Relaxed structures from a DFT study of these cases:
- an O vacancy with added 2 H near the interface of SiO2 on GaN(1-100)
- an O vacancy near the interface of SiO2 on GaN(1-100)

They can include metastable forms and reference structures, such as a clean host or a free molecule. Learned potentials proposed many of the starting structures, and made any amorphous part.

A periodic cell (Ga80H6N80O69Si35, charge +2), relaxed in r2SCAN:
270
Lattice="12.7344 0 0 0 10.3688 0 -0.7418 0.9081 25.2844" pbc="T T T"
N 10.894 4.708 0.418
Ga 10.906 2.734 0.594
N 4.575 4.839 0.623
Ga 10.935 7.94 0.647
Ga 1.396 8.044 0.599
N 10.852 9.894 0.649
N 1.462 10.033 0.594
Ga 1.406 2.795 0.678
N 7.714 4.619 0.7
N 1.397 4.749 0.667
Ga 7.74 8.017 0.694
Ga 4.594 2.881 0.796
Ga 4.551 8.058 0.792
N 4.622 10.013 0.826
Ga 7.733 2.703 0.942
N 7.699 9.983 0.907
Ga 12.522 0.242 1.49
Ga 9.34 5.368 1.545
Ga 12.485 5.428 1.465
N 12.514 2.191 1.573
Ga 6.168 5.428 1.65
Ga 2.97 5.481 1.587
N 9.346 7.315 1.628
N 12.552 7.38 1.585
Ga 9.346 0.215 1.724
Ga 2.986 0.282 1.686
N 2.982 2.234 1.683
N 9.406 2.16 1.728
N 2.922 7.422 1.67
N 6.158 7.37 1.684
Ga 6.148 0.268 1.835
N 6.112 2.208 1.833
Ga 12.514 2.829 3.408
N 2.974 4.815 3.436
N 9.351 4.78 3.424
N 12.509 4.791 3.352
Ga 12.535 8.014 3.417
N 12.531 9.977 3.378
Ga 9.374 2.828 3.518
Ga 2.97 2.859 3.496
N 6.154 4.806 3.497
Ga 2.944 8.03 3.494
Ga 6.159 8.005 3.516
Ga 9.354 7.977 3.46
N 9.354 9.934 3.533
N 2.968 9.987 3.502
Ga 6.151 2.857 3.603
N 6.151 9.953 3.616
Ga 1.355 5.436 4.331
Ga 10.95 5.427 4.339
Ga 10.967 0.231 4.376
Ga 1.355 0.257 4.365
N 1.359 2.212 4.384
N 10.965 2.187 4.416
Ga 4.549 5.45 4.394
Ga 7.77 5.429 4.384
N 1.359 7.387 4.417
N 4.541 7.394 4.43
N 7.764 7.373 4.424
N 10.961 7.376 4.392
Ga 7.772 0.235 4.451
Ga 4.542 0.254 4.453
N 4.538 2.208 4.463
N 7.777 2.194 4.453
Ga 1.366 2.847 6.21
Ga 10.944 2.841 6.229
N 1.369 4.803 6.2
N 4.562 4.806 6.248
N 7.764 4.796 6.239
N 10.943 4.797 6.207
Ga 1.375 8.03 6.241
Ga 7.761 8.022 6.249
Ga 10.958 8.021 6.224
N 1.372 9.985 6.223
N 10.955 9.975 6.235
Ga 7.771 2.842 6.265
Ga 4.557 2.853 6.267
Ga 4.551 8.03 6.26
N 4.549 9.979 6.285
N 7.763 9.973 6.289
Ga 2.956 5.446 7.128
Ga 6.168 5.442 7.144
Ga 9.36 5.436 7.14
Ga 12.523 5.441 7.137
N -0.211 2.206 7.164
N 2.953 2.209 7.156
N 6.166 2.209 7.173
N 9.361 2.206 7.193
N -0.195 7.392 7.211
N 2.955 7.398 7.212
N 6.152 7.391 7.178
N 9.368 7.388 7.162
Ga -0.202 10.62 7.153
Ga 2.951 10.623 7.158
Ga 6.155 10.62 7.16
Ga 9.368 10.62 7.157
Ga -0.223 2.855 8.97
Ga 2.967 2.853 8.959
Ga 6.175 2.858 8.984
Ga 9.346 2.853 9.015
N -0.212 4.814 9.007
N 2.961 4.812 8.987
N 6.174 4.812 9.007
N 9.357 4.803 9
Ga -0.182 8.04 9.041
Ga 2.965 8.045 9.047
Ga 6.153 8.036 8.999
Ga 9.368 8.041 8.974
N -0.198 9.986 9.01
N 2.96 9.989 9.009
N 6.151 9.985 9.002
N 9.362 9.995 9.013
N 1.372 2.197 9.868
N 4.572 2.203 9.876
Ga 7.778 5.434 9.924
Ga 10.926 5.439 9.931
Ga 1.379 5.479 9.89
Ga 4.567 5.462 9.865
N 7.772 7.386 9.878
Ga 1.384 10.602 9.937
Ga 4.557 10.612 9.908
Ga 7.743 10.648 9.882
Ga 10.955 10.637 9.916
N 7.745 2.235 9.968
N 10.941 2.225 9.956
N 4.555 7.409 9.995
N 10.954 7.394 9.954
N 1.405 7.421 10.092
Ga 1.364 2.89 11.616
Ga 4.589 2.863 11.651
N 4.572 4.82 11.706
N 1.373 4.854 11.743
Ga 7.781 8.072 11.65
Ga 10.931 8.057 11.744
N 7.727 10.016 11.7
Ga 7.724 2.866 11.811
Ga 10.93 2.875 11.771
N 7.799 4.809 11.8
N 10.901 4.823 11.804
Ga 4.6 8.055 11.835
N 1.395 9.979 11.802
N 4.535 9.991 11.756
N 10.971 10.003 11.767
Ga 1.407 8.052 11.977
N 2.956 2.285 12.52
Ga 2.997 5.441 12.584
Ga 6.179 5.431 12.642
N 6.259 7.378 12.632
Ga 9.326 10.626 12.613
N -0.15 2.231 12.66
N 9.341 2.187 12.663
Ga -0.238 5.414 12.683
N 9.332 7.461 12.676
Ga -0.19 10.601 12.74
Ga 2.979 10.633 12.741
Ga 6.146 10.579 12.697
N 6.089 2.184 12.758
Ga 9.34 5.474 12.818
N -0.244 7.358 12.892
N 3.101 7.339 13.118
H 9.369 2.471 13.645
H 2.883 4.452 14.027
Si 2.9 2.882 14.118
O 6.019 4.498 14.195
O 6.08 9.571 14.226
O 9.196 9.817 14.218
Si 0.019 2.899 14.269
Si 5.796 2.929 14.344
O -0.114 4.515 14.302
Si 6.38 8.002 14.283
Si 9.221 8.223 14.277
O -0.141 9.617 14.337
H 2.923 10.445 14.252
Si 12.123 8.108 14.441
O 9.509 5.067 14.596
O 1.519 2.536 14.834
O 4.261 2.613 14.869
Si 3.642 7.426 14.872
O 7.841 7.639 14.915
O 5.229 7.095 14.977
O 10.628 7.804 14.975
O 11.659 2.024 15.054
O 6.622 2.18 15.469
H 0.2 6.205 15.472
O 0.138 7.163 15.705
O 3.579 8.846 15.667
O 2.887 6.279 15.768
Si 9.352 4.733 16.166
O 7.894 4.147 16.484
Si 11.347 2.314 16.621
O 10.389 3.581 16.627
Si 7.264 2.721 16.855
O 8.237 1.489 17.142
O 9.608 5.912 17.239
O 0.022 2.719 17.281
Si 3.881 9.089 17.271
O 10.751 1.02 17.369
Si 2.837 6.27 17.431
O 0.488 9.016 17.424
Si 0.127 7.465 17.473
O 2.8 10.238 17.654
O 1.257 6.391 17.837
O 3.604 7.606 17.901
O 5.285 9.532 17.95
O 6.321 3.002 18.115
O 3.439 4.957 18.118
Si 9.348 1.074 18.201
O 11.506 7.218 18.228
Si 1.43 9.896 18.439
Si 10.091 6.506 18.66
Si 0.427 2.416 18.821
O 9.006 10.028 18.821
O 0.699 0.831 18.977
O 1.718 3.268 19.108
O 8.956 7.519 19.151
O 9.441 2.256 19.302
Si 3.125 3.936 19.37
O 4.212 2.77 19.487
Si 5.798 2.523 19.565
O 1.795 8.873 19.61
Si 5.622 9.802 19.555
O 6.094 0.96 19.757
O 11.982 2.888 19.791
O 10.423 5.555 19.936
Si 8.535 8.897 19.864
O 6.913 8.924 20.029
Si 10.6 2.371 20.44
O 4.256 9.571 20.421
O 6.472 3.321 20.804
O 3.046 4.691 20.779
Si 2.896 8.741 20.797
O 10.861 0.873 20.937
O 3.365 7.223 20.893
O 8.162 5.307 21.159
O 5.455 5.704 21.187
O 9.39 9.084 21.239
Si 9.758 5.052 21.349
O 10.096 3.471 21.497
Si 3.869 5.851 21.52
Si 6.703 4.732 21.565
O 12.04 8.971 21.773
Si 10.693 9.891 21.811
O 2.036 9.152 22.081
O 10.351 5.755 22.71
Si 0.573 9.29 22.779
O 3.474 5.784 23.096
O 0.318 10.879 23.095
O 6.707 4.67 23.184
O 10.534 10.429 23.316
O 2.632 0.879 23.838
O 8.214 11.043 23.824
O 8.273 6.608 23.938
O 5.43 11.072 23.885
Si 9.879 6.468 24.105
O 5.626 6.815 24.107
O 0.565 8.432 24.142
Si 9.744 1.042 24.291
Si 1.097 1.287 24.251
Si 6.902 5.86 24.255
O 10.092 2.606 24.364
O 0.792 2.851 24.36
Si 4.035 6.62 24.356
O 10.446 7.929 24.363
Si 6.862 1.169 24.546
Si 4.031 1.301 24.497
O 4.073 2.897 24.537
O 3.472 8.101 24.506
H 7.043 8.72 24.471
O 6.956 2.742 24.668
H 0.687 5.996 24.984

A periodic cell (Ga80H6N80O69Si35, net moment 2 μB), relaxed in r2SCAN:
270
Lattice="12.7344 0 0 0 10.3688 0 -0.7418 0.9081 25.2844" pbc="T T T"
N 10.883 4.725 0.389
Ga 10.897 2.753 0.582
N 1.392 4.767 0.649
N 4.573 4.863 0.625
Ga 10.924 7.956 0.635
Ga 1.387 8.062 0.602
N 10.84 9.912 0.637
N 1.459 10.05 0.574
Ga 1.398 2.813 0.663
N 7.704 4.639 0.681
Ga 7.727 8.036 0.678
Ga 4.589 2.902 0.791
Ga 4.543 8.082 0.793
N 4.618 10.037 0.808
Ga 7.725 2.723 0.93
N 7.691 10.004 0.885
Ga 12.515 0.259 1.484
Ga 9.331 5.385 1.536
Ga 12.476 5.442 1.455
N 12.506 2.209 1.552
Ga 2.96 5.498 1.588
N 9.331 7.333 1.601
N 12.54 7.396 1.566
Ga 9.335 0.234 1.716
Ga 2.98 0.302 1.679
N 9.396 2.179 1.71
N 2.975 2.253 1.664
Ga 6.164 5.449 1.655
N 2.916 7.441 1.658
N 6.152 7.391 1.67
Ga 6.143 0.288 1.826
N 6.107 2.227 1.819
N 12.495 4.805 3.331
Ga 12.502 2.843 3.399
N 2.964 4.828 3.422
N 9.334 4.794 3.403
Ga 9.331 7.991 3.444
Ga 12.52 8.027 3.407
N 12.519 9.991 3.357
Ga 9.359 2.843 3.51
Ga 2.959 2.873 3.489
N 6.144 4.819 3.486
Ga 2.935 8.044 3.49
Ga 6.149 8.02 3.511
N 9.335 9.948 3.513
N 2.96 10.001 3.484
Ga 6.141 2.87 3.598
N 6.139 9.968 3.597
Ga 1.342 5.448 4.324
Ga 10.933 5.439 4.327
Ga 7.757 0.247 4.45
Ga 10.95 0.245 4.362
Ga 1.345 0.269 4.356
Ga 4.532 0.266 4.449
N 1.348 2.224 4.363
N 4.528 2.22 4.446
N 7.765 2.205 4.44
N 10.952 2.2 4.393
Ga 7.757 5.441 4.384
Ga 4.538 5.461 4.393
N 1.347 7.399 4.39
N 4.534 7.406 4.412
N 7.749 7.386 4.411
N 10.937 7.388 4.355
Ga 1.355 2.857 6.2
Ga 10.923 2.852 6.217
N 1.355 4.812 6.181
N 4.551 4.812 6.232
N 7.745 4.803 6.228
N 10.918 4.806 6.184
Ga 1.361 8.037 6.225
Ga 10.92 8.031 6.191
N 1.36 9.993 6.201
N 10.928 9.985 6.206
Ga 7.752 2.85 6.264
Ga 4.545 2.859 6.262
Ga 4.542 8.036 6.255
Ga 7.735 8.029 6.251
N 4.539 9.986 6.269
N 7.741 9.98 6.277
Ga 12.51 0.265 7.122
N 2.941 2.212 7.138
N 12.506 2.217 7.135
Ga 9.34 5.443 7.138
Ga 12.501 5.449 7.117
Ga 2.945 5.454 7.121
N 9.343 7.395 7.147
N 12.498 7.398 7.131
Ga 2.941 0.256 7.152
Ga 9.346 0.258 7.151
N 6.15 2.211 7.168
N 9.344 2.213 7.179
Ga 6.151 5.446 7.15
N 2.949 7.404 7.18
N 6.134 7.397 7.183
Ga 6.137 10.622 7.17
Ga -0.244 2.867 8.95
Ga 2.961 2.857 8.949
Ga 6.154 2.855 8.991
Ga 9.323 2.857 9.011
N -0.238 4.816 8.98
N 2.954 4.812 8.968
N 6.157 4.809 9.003
N 9.332 4.807 8.993
Ga 2.954 8.038 9.033
Ga 6.122 8.03 9.03
Ga 9.333 8.044 8.971
Ga -0.239 8.053 8.952
N -0.228 10.002 8.96
N 2.95 9.987 8.994
N 6.131 9.98 9.007
N 9.335 9.999 8.998
N 1.355 2.218 9.837
N 4.553 2.185 9.876
N 10.925 2.233 9.937
Ga 7.754 5.433 9.935
Ga 10.909 5.448 9.916
Ga 1.361 5.485 9.859
Ga 4.549 5.461 9.879
N 1.317 7.418 9.895
N 7.75 7.386 9.896
N 10.927 7.401 9.916
Ga 1.358 10.626 9.887
Ga 4.537 10.587 9.933
Ga 7.723 10.644 9.889
Ga 10.937 10.645 9.889
N 7.727 2.233 9.969
N 4.534 7.407 10.031
Ga 1.364 2.894 11.598
Ga 4.57 2.852 11.653
N 4.565 4.797 11.702
N 1.39 4.862 11.723
Ga 7.775 8.063 11.682
Ga 10.947 8.064 11.708
N 1.348 10.032 11.726
N 7.721 10.011 11.71
N 10.963 10.012 11.73
Ga 7.704 2.87 11.816
Ga 10.92 2.889 11.752
N 7.782 4.812 11.814
N 10.896 4.835 11.795
Ga 1.438 8.065 11.776
N 4.526 9.964 11.787
Ga 4.536 8.009 11.95
N 2.936 2.256 12.52
N -0.165 2.249 12.646
N 9.333 2.195 12.65
Ga -0.22 5.437 12.643
Ga 3.004 5.493 12.606
Ga 9.329 10.634 12.586
Ga 6.152 5.437 12.664
N 6.299 7.376 12.719
N 9.367 7.47 12.674
Ga -0.2 10.609 12.699
Ga 2.933 10.587 12.725
Ga 6.133 10.556 12.715
N 6.076 2.17 12.77
Ga 9.335 5.484 12.812
N -0.242 7.373 12.826
N 3.469 7.134 13.412
H 9.369 2.475 13.632
H 2.851 4.412 14.037
Si 2.877 2.872 14.109
Si 0.012 2.916 14.245
O 5.961 4.485 14.213
O 9.33 9.842 14.207
H 2.858 10.348 14.234
Si 5.759 2.911 14.344
O -0.107 4.537 14.285
Si 9.332 8.248 14.266
O -0.101 9.628 14.307
O 6.168 9.581 14.269
Si 6.502 8.015 14.365
Si 12.205 8.106 14.379
O 9.435 5.032 14.599
O 1.493 2.516 14.832
O 4.232 2.561 14.87
O 11.64 2.064 15.049
O 7.987 7.694 14.964
O 10.727 7.79 14.968
Si 3.913 7.272 15.058
O 5.52 7.124 15.283
H 0.263 6.172 15.395
O 6.596 2.187 15.485
O 0.249 7.131 15.649
O 3.682 8.736 15.777
O 3.156 6.135 15.969
Si 9.294 4.728 16.169
Si 11.326 2.34 16.608
O 10.333 3.578 16.642
O 7.844 4.152 16.563
Si 7.222 2.709 16.875
O 8.221 1.493 17.155
O 9.576 5.917 17.228
O -0.015 2.766 17.294
O 10.747 1.034 17.361
Si 0.201 7.407 17.408
O 0.542 8.967 17.407
Si 3.94 9.049 17.35
Si 2.943 6.237 17.584
O 2.851 10.209 17.699
O 1.33 6.361 17.85
O 5.337 9.526 18.027
O 6.265 2.913 18.146
O 3.649 7.605 18.072
Si 9.35 1.095 18.198
O 11.57 7.134 18.152
O 3.519 4.958 18.354
Si 1.45 9.871 18.425
Si 10.13 6.503 18.618
Si 0.421 2.402 18.807
O 0.683 0.812 18.908
O 9.001 10.069 18.858
O 1.731 3.227 19.107
O 9.045 7.561 19.129
O 9.458 2.282 19.294
Si 3.127 3.859 19.494
Si 5.791 2.463 19.62
O 4.197 2.675 19.595
O 1.78 8.893 19.645
Si 5.655 9.75 19.63
O 12.01 2.872 19.821
O 6.105 0.911 19.878
O 10.424 5.556 19.912
Si 8.577 8.901 19.877
O 6.959 8.877 20.077
Si 10.605 2.383 20.442
O 4.293 9.453 20.486
O 6.48 3.316 20.813
Si 2.886 8.678 20.809
O 10.85 0.883 20.943
O 3.013 4.554 20.934
O 3.25 7.122 20.88
O 8.142 5.322 21.126
O 5.404 5.677 21.192
Si 9.743 5.07 21.323
O 9.418 9.079 21.258
O 10.089 3.491 21.486
Si 6.688 4.739 21.556
Si 3.817 5.795 21.562
O 12.056 8.981 21.771
Si 10.71 9.902 21.823
O 2.055 9.114 22.106
O 10.33 5.782 22.681
Si 0.587 9.288 22.783
O 3.443 5.793 23.137
O 0.337 10.882 23.074
O 6.712 4.687 23.171
O 10.548 10.45 23.321
O 2.635 0.909 23.816
O 8.213 11.062 23.802
O 8.26 6.633 23.911
O 5.428 11.102 23.862
Si 9.865 6.489 24.087
O 5.615 6.827 24.076
O 0.556 8.437 24.146
Si 1.098 1.303 24.239
Si 6.894 5.881 24.244
Si 9.74 1.06 24.286
O 10.084 2.625 24.345
O 0.782 2.866 24.338
O 10.43 7.952 24.338
Si 4.031 6.646 24.372
Si 6.861 1.19 24.531
Si 4.031 1.327 24.486
O 4.072 2.924 24.524
O 3.479 8.131 24.499
H 7.013 8.746 24.452
O 6.958 2.762 24.65
H 0.684 6.021 24.97

A periodic cell (Ga80H6N80O69Si35, charge +2), relaxed in r2SCAN:
270
Lattice="12.7344 0 0 0 10.3688 0 -0.7418 0.9081 25.2844" pbc="T T T"
N 10.897 4.707 0.423
Ga 10.907 2.733 0.598
N 4.574 4.835 0.625
Ga 1.396 8.038 0.597
N 10.855 9.891 0.646
N 1.464 10.027 0.599
Ga 1.407 2.79 0.684
N 7.716 4.613 0.709
N 1.398 4.743 0.672
Ga 10.935 7.938 0.653
Ga 7.741 8.014 0.697
Ga 4.594 2.877 0.8
Ga 4.551 8.056 0.802
N 4.623 10.009 0.833
Ga 7.733 2.698 0.947
N 7.699 9.981 0.912
Ga 12.523 0.235 1.491
Ga 9.342 5.363 1.549
Ga 12.485 5.422 1.47
N 12.514 2.185 1.579
Ga 2.971 5.475 1.591
N 9.347 7.31 1.634
N 12.553 7.374 1.591
Ga 9.349 0.21 1.723
Ga 2.986 0.276 1.69
N 2.983 2.228 1.689
N 9.407 2.155 1.733
Ga 6.168 5.423 1.652
N 2.921 7.416 1.676
N 6.16 7.365 1.69
Ga 6.149 0.263 1.839
N 6.112 2.203 1.839
Ga 12.514 2.82 3.413
N 2.974 4.806 3.442
N 9.351 4.772 3.431
N 12.509 4.782 3.358
Ga 12.536 8.004 3.421
N 12.531 9.968 3.382
Ga 9.375 2.82 3.522
Ga 2.969 2.85 3.502
N 6.153 4.798 3.503
Ga 2.943 8.02 3.499
Ga 6.16 7.996 3.521
Ga 9.354 7.968 3.464
N 9.355 9.926 3.533
N 2.967 9.977 3.507
Ga 6.15 2.849 3.608
N 6.15 9.945 3.621
Ga 1.355 5.425 4.337
Ga 10.95 5.417 4.345
Ga 1.355 0.246 4.368
Ga 7.774 0.225 4.449
Ga 10.967 0.221 4.377
N 1.359 2.202 4.392
N 10.966 2.177 4.423
Ga 4.548 5.439 4.4
Ga 7.77 5.419 4.389
N 1.358 7.376 4.424
N 4.54 7.384 4.434
N 7.765 7.363 4.428
N 10.962 7.366 4.398
Ga 4.541 0.244 4.456
N 4.538 2.198 4.471
N 7.777 2.184 4.459
Ga 1.365 2.834 6.217
Ga 10.944 2.829 6.236
N 1.368 4.789 6.207
N 7.763 4.784 6.247
N 10.943 4.784 6.215
Ga 1.373 8.015 6.248
Ga 10.958 8.007 6.229
N 1.371 9.971 6.229
N 10.954 9.961 6.236
Ga 4.554 2.841 6.274
Ga 7.769 2.831 6.27
N 4.56 4.793 6.255
Ga 4.549 8.014 6.264
Ga 7.761 8.008 6.252
N 4.548 9.965 6.289
N 7.765 9.959 6.286
Ga -0.211 5.426 7.145
Ga 2.954 5.431 7.138
Ga 9.359 5.422 7.147
N -0.212 2.19 7.175
N 2.951 2.192 7.167
N 6.164 2.195 7.182
N 9.36 2.192 7.2
Ga 6.165 5.427 7.152
N -0.196 7.377 7.219
N 2.954 7.383 7.219
N 6.151 7.376 7.178
N 9.369 7.373 7.168
Ga -0.206 10.605 7.15
Ga 2.95 10.608 7.157
Ga 6.158 10.607 7.151
Ga 9.367 10.605 7.154
Ga -0.224 2.844 8.979
Ga 2.966 2.836 8.97
Ga 6.172 2.848 8.992
Ga 9.342 2.838 9.02
N -0.21 4.798 9.017
N 2.958 4.79 8.995
N 6.169 4.798 9.017
N 9.356 4.787 9.011
Ga 6.151 8.011 8.999
Ga 9.368 8.021 8.982
N -0.207 9.962 9.01
N 2.96 9.971 9.02
N 6.159 9.964 8.992
N 9.358 9.977 9.007
Ga -0.182 8.01 9.054
Ga 2.962 8.019 9.055
N 1.367 2.18 9.892
N 4.571 2.187 9.895
Ga 4.555 5.439 9.89
Ga 7.773 5.417 9.934
Ga 10.927 5.421 9.936
Ga 1.388 5.454 9.914
N 7.768 7.368 9.879
Ga 1.365 10.588 9.907
Ga 4.58 10.6 9.874
Ga 7.744 10.634 9.875
Ga 10.944 10.617 9.909
N 7.741 2.22 9.976
N 10.939 2.207 9.964
N 4.555 7.388 9.99
N 10.952 7.372 9.968
N 1.403 7.397 10.101
Ga 1.371 2.895 11.641
Ga 4.584 2.875 11.672
N 4.553 4.811 11.719
Ga 7.773 8.05 11.652
N 4.585 9.934 11.738
N 7.724 9.998 11.687
N 10.952 9.976 11.749
Ga 7.716 2.855 11.82
Ga 10.916 2.856 11.774
N 1.373 4.832 11.764
N 7.799 4.794 11.812
N 10.908 4.8 11.828
Ga 4.589 7.979 11.841
Ga 10.934 8.027 11.769
N 1.37 9.913 11.799
Ga 1.428 7.967 12.011
Ga 2.99 10.587 12.436
N 2.95 2.18 12.491
Ga -0.225 5.44 12.633
Ga 6.164 5.408 12.65
N 6.256 7.355 12.636
Ga 9.318 10.606 12.605
N -0.154 2.187 12.664
N 9.335 2.168 12.668
N 9.319 7.449 12.675
Ga -0.226 10.534 12.721
Ga 6.176 10.569 12.703
N 6.077 2.169 12.774
Ga 3.001 5.335 12.79
Ga 9.335 5.471 12.833
N -0.249 7.343 12.915
N 3.096 7.38 13.098
H 9.36 2.442 13.652
H 2.901 4.611 14.135
Si 2.933 2.04 14.2
O 6.042 4.484 14.21
O 6.069 9.564 14.221
O 9.144 9.816 14.208
Si 0.037 2.689 14.287
O -0.103 4.378 14.323
Si 6.364 7.99 14.286
Si 9.208 8.221 14.279
O -0.146 9.613 14.309
H 3.016 10.839 14.284
Si 5.777 2.926 14.359
Si 12.155 8.081 14.533
O 9.602 5.078 14.598
O 1.517 2.375 14.857
O 4.231 2.627 14.861
Si 3.607 7.484 14.866
O 7.825 7.627 14.912
O 5.191 7.118 14.976
O 10.607 7.825 14.962
O 11.617 1.949 15.087
H 0.089 4.87 15.14
O 6.574 2.162 15.497
O 3.58 8.95 15.606
O 0.134 7.263 15.734
O 2.841 6.391 15.791
Si 9.386 4.747 16.167
O 7.931 4.122 16.394
O 10.451 3.612 16.626
Si 11.359 2.31 16.661
Si 7.29 2.724 16.836
O 8.292 1.509 17.095
O 0.069 2.719 17.242
Si 3.865 9.179 17.235
O 9.576 5.904 17.263
O 10.781 1.044 17.449
Si 2.796 6.382 17.445
Si 0.095 7.54 17.372
O 0.418 9.118 17.492
O 2.762 10.31 17.602
O 1.247 6.526 17.892
O 3.619 7.705 17.873
O 5.261 9.638 17.933
O 6.405 3.039 18.124
O 3.431 5.069 18.117
Si 9.341 1.085 18.216
O 11.486 7.263 18.186
Si 1.417 9.958 18.448
Si 10.109 6.543 18.654
Si 0.449 2.483 18.813
O 8.982 10.031 18.79
O 0.766 0.923 19.031
O 1.688 3.408 19.107
O 8.945 7.526 19.159
O 9.395 2.256 19.33
O 4.203 2.811 19.348
Si 3.137 4.01 19.331
Si 5.785 2.57 19.538
Si 5.613 9.851 19.546
O 1.828 8.951 19.613
O 11.941 2.936 19.711
O 6.079 1.011 19.766
O 10.439 5.593 19.939
Si 8.524 8.911 19.851
O 6.901 8.961 20.005
Si 10.599 2.393 20.423
O 4.273 9.598 20.441
O 6.398 3.384 20.796
O 3.146 4.686 20.781
Si 2.907 8.77 20.796
O 10.901 0.9 20.919
O 3.354 7.24 20.865
O 8.177 5.307 21.163
O 5.499 5.808 21.212
O 9.389 9.128 21.217
Si 9.777 5.072 21.341
O 10.123 3.492 21.492
Si 3.901 5.894 21.512
Si 6.703 4.775 21.566
O 12.041 8.981 21.768
Si 10.703 9.916 21.789
O 2.042 9.144 22.093
O 10.359 5.766 22.715
Si 0.575 9.286 22.777
O 3.488 5.812 23.084
O 0.319 10.874 23.101
O 6.703 4.678 23.185
O 10.533 10.448 23.296
O 2.633 0.874 23.845
O 8.213 11.041 23.829
O 8.276 6.607 23.949
O 5.43 11.067 23.892
Si 9.883 6.471 24.107
O 5.632 6.824 24.134
O 0.559 8.427 24.142
Si 9.745 1.043 24.286
Si 1.099 1.282 24.255
Si 6.903 5.86 24.262
O 10.088 2.609 24.368
O 0.792 2.846 24.367
Si 4.039 6.627 24.359
O 10.446 7.934 24.369
Si 6.862 1.168 24.55
Si 4.032 1.297 24.502
O 4.072 2.893 24.544
O 3.472 8.106 24.516
H 7.052 8.723 24.475
O 6.953 2.741 24.671
H 0.687 5.989 24.99
